{"compound": "monoclinic (P21/c) ZrO2 with Sc on 6.25% of the cation sites and compensating vacancies on 1.56% of the O sites", "system": "clamped to the polar phase's (111) plane at +1% biaxial strain, in its own lowest orientation, one quasi-random Zr30Sc2O63 cell", "method": "PBEsol", "remark": "not checked against measurements", "ΔE relative to the polar Pca2_1 film [meV per formula unit]": 18.5}